crystal, system, theory, remark, result
a-SiO2 (4.1 OH/nm²), "etch step (*O)3SiCl + HCl(g) → (*O)2SiCl2 + *OH (HCl breaking the Si-O back bond), scission of the 1.64 Å bond at the Si with starting bonds Si-O 1.61, 1.62, 1.64 Å and Si-Cl 2.04 Å, in-plane cell area 1.45 nm²", transition-state theory on r²SCAN+rVV10, "this method missed its lab check on barriers; one patch of a glass that a learned potential made; one site of one small amorphous model; the reference surface relaxed to a lower form; the surface is metastable, as it has a lower form", log10 of the forward rate per vacant site (s⁻¹) from the gas at a reactant partial pressure of 1 Torr and 25 °C -13.6; log10 of the forward rate per vacant site (s⁻¹) from the gas at a reactant partial pressure of 1 Torr and 250 °C -6.9; log10 of the forward rate per vacant site (s⁻¹) from the gas at a reactant partial pressure of 1 Torr and 600 °C -3.2; log10 of the rate constant in s⁻¹ for reaction from the adsorbed state at 25 °C -10.9; log10 of the rate constant in s⁻¹ for reaction from the adsorbed state at 250 °C -1.2; log10 of the rate constant in s⁻¹ for reaction from the adsorbed state at 600 °C 3.9
Si(111) whose outermost Si atoms each hold one H, "reaction Si-H* + MoO2Cl2 → Si-MoO2Cl* + HCl (ligand exchange on a hydrogen-ended surface), 1.15 nm² surface cell", transition-state theory on rev-vdW-DF2//r²SCAN+rVV10, not checked against measurements, log10 of the rate in s⁻¹ per unoccupied site for gas-phase reactant at 1 Torr crossing the barrier at 100 °C -14.4; log10 of the rate in s⁻¹ per unoccupied site for gas-phase reactant at 1 Torr crossing the barrier at 200 °C -11.1; log10 of the rate in s⁻¹ per unoccupied site for gas-phase reactant at 1 Torr crossing the barrier at 300 °C -8.9; log10 of the rate in s⁻¹ per unoccupied site for gas-phase reactant at 1 Torr crossing the barrier at 400 °C -7.4; log10 of the rate constant in s⁻¹ from the adsorbed state at 100 °C -6.0; log10 of the rate constant in s⁻¹ from the adsorbed state at 200 °C -2.1
β-Si3N4(0001) with 6.0 OH and 6.0 NH per nm², "etch step (*N)2(*NH)Si(OH) + HF(g) → (*N)(*NH)SiF(OH) + *NH (HF breaking the Si-N back bond (to *N), with a neighbouring group of the surface as the proton's relay), 1.50 nm² cell", transition-state theory on HSE06-D3(BJ)//r²SCAN+rVV10, "r2SCAN+rVV10 missed its lab check on barriers; the surface is metastable, as it has a lower form", log10 of the forward rate per vacant site (s⁻¹) from the gas at a reactant partial pressure of 1 Torr and 25 °C -15.8; log10 of the forward rate per vacant site (s⁻¹) from the gas at a reactant partial pressure of 1 Torr and 250 °C -8.0; log10 of the forward rate per vacant site (s⁻¹) from the gas at a reactant partial pressure of 1 Torr and 600 °C -3.8; log10 of the rate constant in s⁻¹ for reaction from the adsorbed state at 25 °C -13.9; log10 of the rate constant in s⁻¹ for reaction from the adsorbed state at 250 °C -2.6; log10 of the rate constant in s⁻¹ for reaction from the adsorbed state at 600 °C 3.4
"bare silicon (001) wafer surface, 2×1 reconstructed", "reaction Ge2H6(g) → Ge2H5* + H* (dissociative adsorption) at neighbouring atoms of two dimers in one row (bare Ge and bare Ge), 2.36 nm² surface cell", transition-state theory on HSE06-D3(BJ)//r²SCAN+rVV10, r2SCAN+rVV10 missed its lab check on barriers, log10 of the rate in s⁻¹ per unoccupied site for gas-phase reactant at 1 Torr crossing the barrier at 400 °C 3.6; log10 of the rate in s⁻¹ per unoccupied site for gas-phase reactant at 1 Torr crossing the barrier at 600 °C 3.0; log10 of the rate in s⁻¹ per unoccupied site for gas-phase reactant at 1 Torr crossing the barrier at 800 °C 2.7; log10 of the rate in s⁻¹ per unoccupied site for gas-phase reactant at 1 Torr crossing the barrier at 1000 °C 2.5; log10 of the rate constant in s⁻¹ from the adsorbed state at 400 °C 9.1; log10 of the rate constant in s⁻¹ from the adsorbed state at 600 °C 9.7
4H-SiC(000-1) with bilayer-height steps and H termination away from the reaction site, "reaction SiCl4(g) → SiCl3* + Cl* (dissociative adsorption; SiCl3 goes to the C atom and Cl to the Si atom) at an atom of a step's edge and a top atom bonded to it (bare Si and bare C), 2.62 nm² surface cell", transition-state theory on rev-vdW-DF2//r²SCAN+rVV10, r2SCAN+rVV10 missed its lab check on barriers, log10 of the rate in s⁻¹ per unoccupied site for gas-phase reactant at 1 Torr crossing the barrier at 1100 °C 2.3; log10 of the rate in s⁻¹ per unoccupied site for gas-phase reactant at 1 Torr crossing the barrier at 1350 °C 2.3; log10 of the rate in s⁻¹ per unoccupied site for gas-phase reactant at 1 Torr crossing the barrier at 1600 °C 2.3; log10 of the rate constant in s⁻¹ from the adsorbed state at 1100 °C 11.5
adsorbate-free m-HfO2(001), "etch step *Hf + *OH + HF(g) → *Hf-F + H2O(g) (HF turning OH into H2O; once the site has reacted with 1 HF), 1.06 nm² surface cell", transition-state theory on rev-vdW-DF2//r²SCAN+rVV10, "not checked against measurements; a lower path may exist; the products lie above the transition state; the surface is metastable, as it has a lower form", "base-10 logarithm of the forward rate per unoccupied site in s⁻¹, from the gas at 1 Torr, 250 °C 3.3; base-10 logarithm of the forward rate per unoccupied site in s⁻¹, from the gas at 1 Torr, 600 °C 3.0; log10 of the rate constant (s⁻¹) from the adsorbed state at 25 °C 3.5; log10 of the rate constant (s⁻¹) from the adsorbed state at 250 °C 7.5; log10 of the rate constant (s⁻¹) from the adsorbed state at 600 °C 9.7"
"(2×1) Ge(100) with Cl on every dimer atom, one each", "etch step (*Ge)2GeCl2 + Cl2(g) → (*Ge)GeCl3 + *GeCl (Cl2 breaking the Ge-Ge back bond; once the site has reacted with 1 Cl2), 1.28 nm² surface cell", transition-state theory on RPBE//r²SCAN+rVV10, r2SCAN+rVV10 missed its lab check on barriers; a lower path may exist; includes the strain of a crowded layer, "base-10 logarithm of the forward rate per unoccupied site in s⁻¹, from the gas at 1 Torr, 25 °C -15.3; base-10 logarithm of the forward rate per unoccupied site in s⁻¹, from the gas at 1 Torr, 250 °C -7.8; base-10 logarithm of the forward rate per unoccupied site in s⁻¹, from the gas at 1 Torr, 600 °C -3.6"
pristine NiO(100) surface, "etch step *Ni + *OH + HCl(g) → *Ni-Cl + H2O(g) (HCl turning OH into H2O; once the site has reacted with 1 HCl), 1.38 nm² surface cell", transition-state theory on ωB97M-V//r²SCAN+rVV10, not checked against measurements; a barrierless path may exist; no Hubbard U, "base-10 logarithm of the forward rate per unoccupied site in s⁻¹, from the gas at 1 Torr, 25 °C -2.7; base-10 logarithm of the forward rate per unoccupied site in s⁻¹, from the gas at 1 Torr, 250 °C -0.3; base-10 logarithm of the forward rate per unoccupied site in s⁻¹, from the gas at 1 Torr, 600 °C 1.1; log10 of the rate constant (s⁻¹) from the adsorbed state at 25 °C -1.6; log10 of the rate constant (s⁻¹) from the adsorbed state at 250 °C 4.6; log10 of the rate constant (s⁻¹) from the adsorbed state at 600 °C 7.9"